one Br atom on free-standing graphene with a 21.8° tilt boundary of pentagons and heptagons, at the top of the permeation barrier | r2SCAN+rVV10 (remark: bonds of the sheet break open) | distance from the centre plane of the sheet 0.08 Å | Bader charge on Br 0.56 e | magnetic moment on Br within the projector augmented-wave sphere 0.00 μB | d_min(guest Br–sheet C) 1.90 Å | largest sheet-atom displacement 2.14 Å | E_def(sheet) 12.00 eV
single Cl atom on free-standing 1H-WSe₂ (monolayer), two Se vacancies, one per face, at the shortest possible distance, at the top of the permeation barrier | r2SCAN+rVV10 (remark: bonds of the sheet break open) | distance from the centre plane of the sheet 0.49 Å | Bader charge on Cl -0.68 e | magnetic moment on Cl within the projector augmented-wave sphere 0.05 μB | d_min(guest Cl–sheet W) 2.28 Å | largest sheet-atom displacement 1.02 Å | E_def(sheet) 4.08 eV
one Cs atom on an unsupported 1H-MoS₂ monolayer in which a single Mo is replaced with Re, at the top of the penetration barrier | r2SCAN+rVV10 | absolute out-of-plane displacement from the sheet mid-plane 0.00 Å | Bader charge of Cs 0.61 e | Hirshfeld moment on Cs 0.09 μB | total magnetization 2 μB | shortest Cs–Re distance d_min 2.46 Å | shortest Cs–S distance d_min 2.73 Å
one Ru atom on free-standing monolayer 1H-MoS2 with three empty S columns about one ring, at its deepest site | r2SCAN+rVV10 | absolute out-of-plane displacement from the sheet mid-plane 0.98 Å | Bader charge of Ru -0.31 e | Hirshfeld moment on Ru 0.00 μB | total magnetization 0.0 μB | shortest Ru–Mo distance d_min 2.20 Å | shortest Ru–S distance d_min 2.32 Å